crystal; space group; expt.; functional; result
CdAl2Te4; I-42m; CdAl2Te4 (tetragonal): density = 5.1 g/cm³; r²SCAN+rVV10; "mass density 5.02 g/cm^3; energy relative to competing phases 16 meV atom⁻¹; E_coh 3.23 eV atom⁻¹"
BeSiP2; I-42d; -; DFT (r2SCAN); average volume per atom 16.7 Å^3/atom
La₂AuI₂; R3̄m; -; r²SCAN+rVV10; "mass density 6.60 g/cm^3; E_coh 4.33 eV atom⁻¹; DOS at the Fermi level 0.446 per eV per atom"
K₄MgP₂; R3̄m; -; r²SCAN+rVV10; net magnetic moment μ 0.00 Bohr magnetons per atom